Calculated properties

Formula & Space group & Case & Theory & Remark & Result \\
\hline
the gas-phase abstraction SiH(N(CH3)2)3 + NH2 → SiH(N(CH2)(CH3))(N(CH3)2)2 + NH3 & - & - & r2SCAN-D4//ωB97X-D3(BJ) & - & molar reaction enthalpy Δ$_{r}$H at T = 298 K -68.2 kJ/mol \\
polar o-Hf$_{0.5}$Zr$_{0.5}$O$_{2}$ co-doped with cation-site Y (6.25%) and anion-site Cl (3.12%) & - & zero external stress, random alloy modelled by one Hf$_{15}$Zr$_{15}$Y$_{2}$O$_{62}$Cl$_{2}$ SQS & r2SCAN+rVV10 & - & volume/cation 34.41 Å^3; average polar anion displacement relative to the fluorite structure 0.301 angstrom \\
interstitial F near the interface of amorphous Al2O3 on amorphous InGaZn4O7 & - & 0.1 Å into the amorphous Al2O3 from interface 1, bonded to 1 Al + 1 Zn at charge +1, bonded to 2 Al at charge -1, Fermi level at the VBM of amorphous InGaZn4O7, against F2 molecules & DFT-HSE06 & one site in one model; includes a wider rearrangement of the stack; the defect moves or rebonds away from this site; not converged with the cell's size; not checked against measurements & defect formation energy in charge state +1 -1.70 eV; defect formation energy in charge state 0 -0.77 eV; defect formation energy in charge state -1 -0.16 eV \\
amorphous Ga-Zn oxide (Ga:Zn = 1:1) & - & O atom (bonded to 1 Ga and 2 Zn; 2.86 Å from the defect) at an O vacancy holding one H (charge +1; as H on metal; the missing O was bonded to 2 Ga and 1 Zn; nearest metals Ga at 1.8 Å, Zn at 2.1 Å, Ga at 2.8 Å, Zn at 2.9 Å and Ga at 3.2 Å) & DFT-r2SCAN & not checked against measurements; a learned potential made the glass; without the cell's charged background, about 0.2 eV higher per unit of positive charge; with the core hole its sign may differ & O 1s XPS binding energy shift (initial-state approximation) referenced to the mean of all O sites in the defect-free film -0.48 eV; initial-state O 1s core-level binding energy shift relative to the same atom in the defect-free structure 0.01 eV \\
CuI & F$\bar{4}$3m, cubic & pure shear stress on the (111) plane in the [1$\bar{1}$0] direction & DFT-r2SCAN & - & separation of the copper–iodine neighbours most extended by the load when sheared to 0% strain 2.604 angstrom; separation of the copper–iodine neighbours most extended by the load when sheared to 1.4% strain 2.606 angstrom; separation of the copper–iodine neighbours most extended by the load when sheared to 3.5% strain 2.605 angstrom; separation of the copper–iodine neighbours most extended by the load when sheared to 7% strain 2.608 angstrom; separation of the copper–iodine neighbours most extended by the load when sheared to 10.5% strain 2.612 angstrom; separation of the copper–iodine neighbours most extended by the load when sheared to 14% strain 2.618 angstrom \\
amorphous multicomponent oxide with In, Ga and Zn cations in a mole ratio of 1:3:2 & - & Ga atom (bonded to 4 O; 3.93 Å from the defect) at an O vacancy holding one H (charge -1; as H on metal; the missing O was bonded to 2 Ga and 2 Zn; nearest metals Ga at 1.8 Å, Zn at 2.2 Å, Ga at 2.4 Å, Zn at 3.3 Å and Ga at 3.6 Å) & HSE06 on r2SCAN geometries & such values missed their lab check; a learned potential made the glass; metals trap two of the electrons, and in HSE06 such forms are almost never as stable as charge +1 & nuclear quadrupole coupling constant C_Q of ⁷¹Ga 5.7 MHz \\
gas-phase reaction Ta(CH$_{3}$)(NH$_{2}$)$_{2}$Cl$_{2}$ + NH$_{3}$ → Ta(NH$_{2}$)$_{3}$Cl$_{2}$ + CH$_{4}$ & - & - & transition-state theory with Eckart tunneling on ωB97M-V//ωB97X-D3(BJ) & this method missed its lab check on rates & log10(k$_{∞}$/cm³ molecule⁻¹ s⁻¹) at 100 °C -20.6; log10(k$_{∞}$/cm³ molecule⁻¹ s⁻¹) at 200 °C -19.4; log10(k$_{∞}$/cm³ molecule⁻¹ s⁻¹) at 300 °C -18.6; log10(k$_{∞}$/cm³ molecule⁻¹ s⁻¹) at 400 °C -17.9 \\
reaction SiH3CH3* → CH3* + SiH3* on Si-terminated MnP-type RhSi(011) (axes b < a < c) precovered with 4.4 PF3 per nm² & - & supercell area of 1.58 nm² & harmonic transition-state theory on r2SCAN+rVV10//rev-vdW-DF2 & the same calculation in rev-vdW-DF2 missed its lab check on clean surfaces' barriers; only an estimate, as no saddle converged & log10 of the rate constant of the forward reaction in s⁻¹ at 200 °C -11.4; log10 of the rate constant of the forward reaction in s⁻¹ at 300 °C -7.3; log10 of the rate constant of the forward reaction in s⁻¹ at 400 °C -4.5; common logarithm of the rate constant of the back reaction in s⁻¹ per site, at 300 °C and unit coverages -9.8; log10 of the probability of reaction per impinging gas molecule at 300 °C, provided the layer does not block it -20.0 \\
amorphous multicomponent oxide with In, Ga and Zn cations in a mole ratio of 3:1:2 & - & O atom (bonded to 3 In and 2 Zn; 3.95 Å from the defect) at an O vacancy holding two H (charge 0; as two H on metals; the missing O was bonded to 1 In and 2 Zn; nearest metals Zn at 2.0 Å, In at 2.0 Å, Zn at 2.3 Å, In at 3.2 Å and Ga at 3.5 Å) & HSE06 on r2SCAN geometries & such values missed their lab check; a learned potential made the glass; the sign means little, as η is near 1 & ¹⁷O quadrupole coupling constant (C_Q) -2.48 MHz \\
the reaction N(CH3)2* → CH3NCH2* + H* on Co/Si-terminated CoSi2(110) & - & - & r2SCAN+rVV10//rev-vdW-DF2 & the same calculation in rev-vdW-DF2 missed its lab check & forward barrier E$_{a}$,fwd, referenced to the adsorbed reactant 1.14 eV \\
an adlayer of OH on Al/Cu-terminated η2-CuAl(001) (axes b < c < a) & - & 1.23 nm² cell & rev-vdW-DF2 & not checked against measurements; the surface itself rearranges; may be far too high, as forms that rebuild the surface were set aside & E$_{form}$ per adsorbate (mean, 10.6 nm⁻², reference states H$_{2}$O(g), H$_{2}$(g)) -1.35 eV \\
gaseous MgO & - & name: magnesium monoxide & G0W0@ωB97X-D3(BJ)//ωB97X-D3(BJ) & not checked against measurements; spin-contaminated & binding energy of occupied level 8 counted down from the HOMO, degenerate levels counted once 28.3 eV \\
surface reaction SiH$_{3}$Cl* → SiH$_{3}$* + Cl* on CsCl-type RuSi (110), Ru/Si-terminated, carrying 7.2 Cl per nm² beforehand & - & supercell area of 0.97 nm² & r2SCAN+rVV10//rev-vdW-DF2 & not checked against measurements; the layer rearranges into a higher form than its reference, and a lower one may exist & ΔE$_{r}$ (each adsorbed species calculated separately) 0.38 eV \\
(11$\bar{2}$2) AlN surface & P6$_{3}$mc, hexagonal & wurtzite structure, 18.4 Å slab, relaxed in the 1×1 cell, a corrugated cut whose sides interlock by 0.31 Å, with Al outermost on one side and N on the other & DFT-r2SCAN & may depend on the slab's thickness & vacuum work function (on the side cut with Al outermost) 3.54 eV; vacuum work function (on the side cut with N outermost) 5.04 eV \\
InP & F$\bar{4}$3m, cubic & Cu_i at the 30° P-core Shockley partial, Burgers vector 1/6⟨112⟩, line along ⟨110⟩, glide plane (111), core structure: glide set, with its core atoms paired along the line, one defect per 16.7 Å of line & DFT-r2SCAN & - & nearest-neighbour distance of Cu in the bulk, charge state +1 2.38 angstrom; net charge on the copper atom from Löwdin population analysis, for the bulk defect with total charge +1 0.81 e \\
NNb & P$\bar{6}$m2, hexagonal & lanthanum replacing niobium (La$_{\mathrm{Nb}}$) & optB86b-vdW on r2SCAN geometries & not checked against measurements & defect formation energy of dissolved La, chemical potentials fixed by bulk La and bulk Nb 3.78 eV \\
rutile SnO$_{2}$(110) fluorinated to a coverage of 9.3 F atoms/nm² & - & reaction Sn* + N2H4(g) → Sn(N2H4)* at a top Sn atom (originally bonded to 5 O and 1 F), 1.29 nm² supercell & RPBE//r2SCAN+rVV10 & not checked against measurements; a state may be metastable; sensitive to the slab's thickness & ligand uptake energy (negative = exothermic) -0.24 eV \\
first transition state (TS1) in the aqueous reaction of H2O with Ge(OH)$_{3}$-OGe(OH)$_{3}$ (GeO$_{2}$ model cluster, Ge-O bond cleavage) & - & 6 further explicit waters, in pure water, associative path; at this point: Ge-O forms & B3LYP-D4/C-PCM & - & r(Ge–O_leaving) 1.791 angstrom; magnitude of the imaginary wavenumber 107 cm-1; Ge-O distance (forming bond) 2.415 angstrom; forming bond–leaving group bond angle 84 ° \\
Si–Si bond cleavage in the silicon cluster model Si(OH)$_{3}$-Si(OH)$_{3}$ by OH⁻ in aqueous solution & - & 3 additional explicit water molecules, 1 M etchant, associative mechanism & PBE0-D3(BJ)/SMD//B3LYP-D4 & this method missed its lab check & ΔG of the product complex vs. separated reactants (25 °C) -148.1 kJ/mol \\
addition reaction W((CH$_{3}$)$_{3}$CN)2(N(CH$_{3}$)$_{2}$)2 + NH$_{3}$ → W((CH$_{3}$)$_{3}$CNH)((CH$_{3}$)$_{3}$CN)(N(CH$_{3}$)$_{2}$)2(NH$_{2}$) in the gas phase & - & - & transition-state theory with Eckart tunneling on ωB97M-V//ωB97X-D3(BJ) & not checked against measurements; may be far slower at low pressure & log10(k$_{∞}$/cm³ molecule⁻¹ s⁻¹) at 100 °C -26.6; log10(k$_{∞}$/cm³ molecule⁻¹ s⁻¹) at 200 °C -24.2; log10(k$_{∞}$/cm³ molecule⁻¹ s⁻¹) at 300 °C -22.5; log10(k$_{∞}$/cm³ molecule⁻¹ s⁻¹) at 400 °C -21.3 \\
amorphous indium-gallium oxide (1:5 In:Ga) & - & O atom (bonded to 1 In and 2 Ga; 2.55 Å from the defect) at an O vacancy with one H 2.8 Å away (charge -1; as H on metal; the missing O was bonded to 3 Ga; the metals nearest to the vacant site are Ga at 1.5 Å, Ga at 1.7 Å, Ga at 2.2 Å, Ga at 3.2 Å and Ga at 3.3 Å) & LAK on r2SCAN geometries & such values missed their lab check; a learned potential made the glass; metals trap two of the electrons, and in HSE06 such forms are almost never as stable as charge +1 & ¹⁷O quadrupole coupling constant (C_Q) -4.77 MHz \\
the reaction SiH3SiH2SiH2* → SiH3SiH2* + SiH2* on Si-terminated HfSi(210) (axes b < c < a) & - & - & r2SCAN+rVV10//rev-vdW-DF2 & not checked against measurements; an adsorbate has partly split & ΔE$_{r}$ (each adsorbed species calculated separately) -0.34 eV \\
SiHC(CH3)(NCH3)2* → SiC(CH3)(NCH3)2* + H* on Co(0001) & - & - & RPBE//rev-vdW-DF2 & not checked against measurements & ΔE$_{r}$ (each adsorbed species calculated separately) -0.78 eV \\
one Y atom on defect-free freestanding single-layer 1T-SnS$_{2}$ & - & - & r2SCAN+rVV10 & this method missed its lab check; may not be converged; a lower state that displaces an atom of the sheet isn't counted & E$_{b}$ at the lowest-energy site, relative to the free atom (positive = bound) 5.90 eV; most favourable site energy per Y atom relative to bulk Y -1.57 eV \\